{"compound": "hydroxylated m-ZrO₂(1̄11) (per nm²: 2.3 terminal OH, 2.3 μ-OH, 2.3 H₂O)", "system": "band of the O-H stretch of hydrogen-bonded OH2 bonded to Zr (3 modes per cell), 1.3 nm² cell", "method": "DFT (PBEsol)", "remark": "not checked against measurements; rough, from few k-points", "I_IR per cell (in-plane, x + y) [km/mol]": 7000}
{"compound": "otherwise hydrogen-covered silicon (110) face", "system": "band of the symmetric Si-H stretch of SiH2 bonded to Cl and Ge (one mode per cell) at the reacting site after the step SiH2Cl2(g) → SiH2Cl* + Cl* (at two bonded surface atoms (bare Ge and bare Ge)), 1.3 nm² cell", "method": "DFT (PBEsol)", "remark": "not checked against measurements; the product may have lower forms", "IR intensity per cell from the dynamic dipole normal to the surface [km/mol]": 2.4}
{"compound": "amorphous SiO₂ with a surface OH density of 4.1 nm⁻²", "system": "band of the O-H stretch of hydrogen-bonded OH bonded to Si (the higher in wavenumber of 2 such; one mode per cell) at the reacting site after the step O-H* + SiH3(NiPr2) → O-SiH3* + HNiPr2, 1.5 nm² cell", "method": "rev-vdW-DF2", "remark": "not checked against measurements; one small patch, and a learned potential made the glass; the product may have lower forms", "IR intensity per cell from the dynamic dipole normal to the surface [km/mol]": 13}
{"compound": "β-Si₃N₄(0001) with 6.0 NH₂/nm² and 6.0 NH/nm²", "system": "band of the antisymmetric C-H stretch of CH2 bonded to two C (mixed with the antisymmetric C-H stretch of CH2 bonded to C and Si; antisymmetric C-H stretch of CH3 bonded to C; one mode per cell) at the reacting site after the step N-H* + Si(nPr)Cl3 → N-Si(nPr)Cl2* + HCl, 1.5 nm² cell", "method": "DFT (PBEsol)", "remark": "not checked against measurements; the product may have lower forms", "IR intensity per cell from the dynamic dipole normal to the surface [km/mol]": 1.0}
{"compound": "hydroxylated monoclinic HfO2(-111), with 2.3 terminal OH and 2.3 bridging OH per nm²", "system": "band of the symmetric C-H stretch of CH3 bonded to Si (3 modes per cell) at the reacting site after the step O-H* + SiMe3Cl → O-SiMe3* + HCl, 1.3 nm² cell", "method": "r2SCAN+rVV10", "remark": "not checked against measurements; the product may have lower forms", "IR intensity per cell from the dynamic dipole normal to the surface [km/mol]": 1.9}
{"compound": "otherwise hydrogen-covered germanium (110) face", "system": "band of the bend of GeH bonded to three Ge (4 modes per cell) at the reacting site after the step PH3(g) → PH2* + H* (at two bonded surface atoms (bare Ge and bare Ge)), 1.4 nm² cell", "method": "DFT (PBEsol)", "remark": "not checked against measurements; the product may have lower forms", "IR intensity per cell from the dynamic dipole normal to the surface [km/mol]": 1.5}
{"compound": "hydroxylated α-Al₂O₃(0001) surface with 15.3 bridging OH groups per nm²", "system": "band of the O-H stretch of OH bonded to two Al (the higher in wavenumber of 2 such; 3 modes per cell) at the reacting site before the step O-H* + SiCl4 → O-SiCl3* + HCl, 1.4 nm² cell", "method": "rev-vdW-DF2", "remark": "not checked against measurements", "IR intensity per cell from the dynamic dipole normal to the surface [km/mol]": 30}